DFT results

## gas-phase dissociative electron attachment e⁻ + MoCp(CO)(NO) → MoCp(CO) + NO⁻
B2GP-PLYP-D3(BJ)//ωB97X-D3(BJ) results
remark: not checked against measurements; a ground state's spin is unsure; spin-contaminated
thermodynamic threshold (T = 0 K): 3.84 eV

## bare ruthenium(0001), reaction [C4H9S]* + Ru(EtCp)(dmpd) → dmpd* + [C4H9S]Ru(EtCp) (Ru(EtCp)(dmpd) = (2,4-dimethylpentadienyl)(ethylcyclopentadienyl)ruthenium) at a full inhibitor layer of butanethiol (bound by BuSH → C4H9S* + ½ H2; 5.7 per nm²), lateral cell area 1.57 nm², under 10 Pa of gas
transition-state theory on optB88-vdW//r²SCAN+rVV10 results
remark: not checked against measurements; from a constrained structure, not a true saddle; the final products' energy is unknown; with estimated vibrations
log10 of the site-normalised net rate (s⁻¹) at 150 °C, parallel reactions not considered: -78.9
log10 of the site-normalised net rate (s⁻¹) at 250 °C, parallel reactions not considered: -64.0
log10 of the site-normalised net rate (s⁻¹) at 350 °C, parallel reactions not considered: -53.9

## single gas-phase pair of neutral Ca and Sn atoms, lowest-energy electronic solution found, vs. two non-interacting atoms
scalar-relativistic Hartree-Fock results
remark: not checked against measurements
V(r = 0.25 Å): 10336.2 eV
V(r = 0.3 Å): 6806.6 eV
V(r = 0.35 Å): 4591.2 eV
V(r = 0.4 Å): 3227.2 eV
V(r = 0.45 Å): 2345.4 eV
V(r = 0.5 Å): 1756.0 eV

## Cu(111) slab with a SiH adsorbate layer, lateral cell area: 0.9 nm²
rev-vdW-DF2 results
remark: at best metastable in rev-vdW-DF2
average formation energy per adsorbed species at 14.4 per square nanometre, relative to SiH₄ and H₂ in the gas phase: -0.15 eV

## a-InGaZnO₄ (cooling rate 270 K/ps), O atom (bonded to 3 In and 1 Ga; 2.93 Å from the defect) at an O vacancy holding one H (charge -1; as H on metal; the missing O was bonded to 2 In and 1 Ga; nearest metals Zn at 1.7 Å, In at 2.0 Å, In at 2.5 Å, Zn at 3.0 Å and Ga at 3.5 Å)
r2SCAN results
remark: such values missed their lab check; a learned potential made the glass; it may ionize in a larger cell; metals trap two of the electrons, and in HSE06 such forms are almost never as stable as charge +1
NQCC C_Q for ¹⁷O: -1.55 MHz
η (EFG): 0.76

## adsorbate-free Ag(111), etch step HBr(g) → Br (on 3 Ag) + H (on 3 Ag) (HBr breaking its H-Br bond), A = 1.15 nm² per surface cell
RPBE//r²SCAN+rVV10 results
remark: not checked against measurements
ΔE‡ relative to the adsorbed state: 0.39 eV
ΔETS (relative to the separated reactants): 0.52 eV
activation barrier in the reverse direction: 0.84 eV
Ea,overall (largest rise from any state to a later one): 0.52 eV

## the gas-phase ligand exchange Cu(Me-amd) + AlH3 → CuH + AlH2(Me-amd), Me-amd: N,N'-dimethylacetamidinate
CCSD(T)//ωB97X-D3(BJ) results
remark: not checked against measurements; its basis overbinds saddles with such heavy atoms, so the barrier is probably too low
singlet TS enthalpy at 298 K with respect to the isolated reactants (step 2 of 2): -233.2 kJ/mol

## thermal ABC-type ALD of NiAl (A = Ni(CH₂CHCH₂)₂, B = Al(CH₃)₂Cl, C = H₂) on Al/Ni-terminated NiAl(110), doses: 10 Pa for 2 s then 100 Pa for 10 s then 100 Pa for 10 s, with 5 s purges
a mean-field microkinetic model on RPBE//rev-vdW-DF2 (worse than guessing on published processes) results
remark: this model missed its lab check; growth from the precursor alone may be false; the model has no sink for the precursor's carbon, so any that stays limits growth; no growth of NiAl, with solid C favoured; that may be false, as this functional puts deposition too far uphill
net Al gain per ALD cycle at a substrate temperature of 300 °C: 0.00 atoms/nm²
net Ni gain per ALD cycle at a substrate temperature of 300 °C: 0.00 atoms/nm²

## amorphous Ga₂O₃ (a-Ga₂O₃), Ga atom (with a share of the trapped electrons; neighbours O at 1.88, 1.96 and 2.02 Å; nearest metal Ga at 2.51 Å; 1.89 Å from the defect) at an O vacancy (charge 0; the missing O was bonded to 3 Ga; nearest metals Ga at 1.2 Å, Ga at 1.9 Å, Ga at 2.5 Å, Ga at 3.3 Å and Ga at 3.4 Å)
r2SCAN results
remark: not checked against measurements; a learned potential made the glass; includes a lasting rearrangement of the glass; with the core hole its sign may differ
initial-state gallium 1s core-electron binding energy minus its mean value in the film without defects: 0.49 eV
initial-state Ga 1s core-level shift (CLS) from the same atom's binding energy in the pristine structure: 0.10 eV

## NH₂-terminated α-cristobalite SiO₂(101) surface (4.9 groups per nm²), reaction N-H* + SiMe3(NMe2) → N-SiMe3* + HNMe2 (first ligand exchange), lateral cell area of 1.63 nm²
ωB97M-V//r²SCAN+rVV10 with a CCSD(T) cluster correction results
remark: r2SCAN+rVV10 missed its lab check on barriers; the surface is metastable, as it has a lower form
transition-state energy relative to the adsorbed state: 1.34 eV
energy of the transition state above the separated reactants: 0.69 eV
reverse activation energy from the adsorbed products: 1.59 eV
overall kinetic barrier for reaction and desorption (largest cumulative climb between any state and a later one): 1.34 eV

## O vacancy with 2 N in place of 2 O beside it near the interface of amorphous HfO₂ on amorphous InGa₃Zn₂O₈, depth in a-HfO₂ = 0.2 Å, relative to interface 1
HSE06 results
remark: one site in one model
total spin magnetisation in charge state +4: 2 Bohr magnetons
maximum on-site spin moment from Hirshfeld partitioning, on N, charge state +4: 0.95 Bohr magnetons

## corundum (aluminum(III) oxide), Ru_{Al}, total magnetization (μB): 1 for q = -2, 2 for q = -3, metastable minimum for q = -2
HISS + one-dimensional multiphonon theory with HSE06 coupling results
remark: one charge is never the lowest (negative U); the carrier changes its orbital on the way; other routes probably dominate; such values missed their lab check badly, and real capture can be far faster
direct multiphonon-emission cross section for conduction-band electron capture at 300 K, q = -2: 2.3e-23 cm²

## Cu2O(100) with 5.6 bridging OH per nm² (a model of copper's native oxide), reaction O-H* + Ru(chd)(CO)3 → O-Ru(CO)3(chd·H)* (Ru(chd)(CO)3 = tricarbonyl(1,3-cyclohexadiene)ruthenium), 1.43 nm² cell, gas at 10 Pa
transition-state theory on optB88-vdW//r²SCAN+rVV10 results
remark: r2SCAN+rVV10 missed its lab check on sticking probabilities; a lower path may exist; the product can fall back, so it assumes a further step that takes 1 s; with estimated vibrations
log10 of the site-normalised net rate (s⁻¹) at 150 °C, parallel reactions not considered: -13.4
log10 of the site-normalised net rate (s⁻¹) at 250 °C, parallel reactions not considered: -13.7
log10 of the site-normalised net rate (s⁻¹) at 350 °C, parallel reactions not considered: -13.9
log10 of the site-normalised net rate (s⁻¹) at 450 °C, parallel reactions not considered: -14.0

## molybdenum (110) surface with a half-monolayer (2×1) oxygen overlayer in threefold hollow sites, after adsorption of 10.7 fluorine atoms per square nanometer, A = 1.12 nm² per surface cell
r²SCAN+rVV10 results
remark: a rebuilt layer, which a real surface needn't reach
average Bader charge on added F atoms coordinated to 3 Mo: -0.68 e
mean F-Mo bond length for added F bonded to 3 Mo: 2.192 Å

## bare TiN(100), Cl atom (bonded to Hf, and to Ti of the surface; one of 4 alike) of intact adsorbed HfCl4, coverage 0.86 per nm²
r²SCAN+rVV10 results
Cl-Hf bond distance: 2.45 Å
Cl–Ti(surf) bond length: 2.61 Å
z − z(top heavy atom of the adsorbate-free surface): 2.5 Å

## amorphous indium gallium zinc oxide with an atomic ratio of In:Ga:Zn = 5:1:6, O atom (bonded to 2 In and 1 Zn; 2.95 Å from the defect) at interstitial H (charge -1; as H on metal; nearest metals In at 1.9 Å, In at 2.0 Å, In at 2.2 Å, Zn at 2.9 Å and In at 3.5 Å)
r2SCAN results
remark: such values missed their lab check; a learned potential made the glass; usually not the lowest form at this charge; includes a lasting rearrangement of the glass
NQCC C_Q for ¹⁷O: 4.87 MHz
η (EFG): 0.80